Simulation summary

When Cd₂Mg₂Te₅Zn in Imm2, no. 44 is calculated with r2SCAN0, the calculated E_gap is 3.14 eV.
When HfZr4Zn in P4/mmm (-0.75% biaxial strain in the (100) plane) is calculated with PET-OMat-S (machine-learned potential), the energy relative to the unstrained structure is 1.151 meV/atom and the ⟨σ∥⟩ (tension positive) is -1.131 GPa.
When HNiS₂ in Pmn2₁, no. 31 is calculated with optB88-vdW, the density of states N(E) averaged over approximately EF ± 0.2 eV is 0.259 states/eV per atom.
Experiment gives Bi2Te3 (R-3m) a formation enthalpy of -78.24 kJ/mol (298 K). We ran vdW-DF2 on Bi2Te3 in C2/m and found that its E_f is -0.21 eV per atom.
We ran r2SCAN on IrPt₁₂Rh₃ in Imm2, no. 44 and found that its average volume per atom is 16.2 Å^3/atom.
When Cd₄PbSe₅ in Imm2, no. 44 ([001] axis strained uniaxially by -3%) is calculated with TM, the effective mass of electrons is 0.65 m_0.
When Mg₄SSe₃ in Pmm2, no. 25 is calculated with evGW0@r2SCAN, the calculated E_gap is 4.59 eV.
We ran r2SCAN on Lu2AsBi in P4/nmm and found that its average volume per atom is 30.1 Å^3/atom.
When MnRu in Pm3̄m, no. 221 is calculated with LDA, the magnetization M is 1.50 Bohr magnetons per atom.
We ran LDA on Ag₃Y₄Zn in P4/mmm, no. 123 and found that its density of states N(E) averaged over approximately EF ± 0.2 eV is 0.735 states/eV per atom.
We ran r2SCAN on BGa₃P₄ in Amm2, no. 38 and found that its average volume per atom is 18.0 Å^3/atom.
When InNi₃ in P6₃/mmc, no. 194 (at 8 GPa) is calculated with LDA, the magnetization M is 0.07 Bohr magnetons per atom.